Q: What does LDA give for Sn at the Si position (next to 4 Si and 4 Zr) in C49 ZrSi₂ ((001)-oriented, in-plane biaxial strain of +1.2%, 1 of 20 sites doped) (remark: doubtful: it includes the strain energy of another functional's geometry)?
A: The substitution energy is 0.49 eV.

Q: What does r2SCAN give for hexagonal AlNbTiC(112̄0) surface (space group P6̄m2) (7.6-Å-thick slab)?
A: The surface energy is 2.68 J/m².

Task: estimate the PBEsol result for tetragonal InNa₃ (space group I4/mmm).
Answer: volume 28.5 Å^3/atom

As measured, WO3 (hexagonal, P6/mmm) has an optical gap of 3.17 eV (nanostructure, hydrothermal nanosheet film grown with 20% ethanol, UV-Vis Tauc plot).
Q: What does PBEsol give for hexagonal WO3 (space group P6/mmm)?
A: The theoretical largest gap near EF is 0.564 eV and the theoretical occupied-unoccupied gap is 0.564 eV.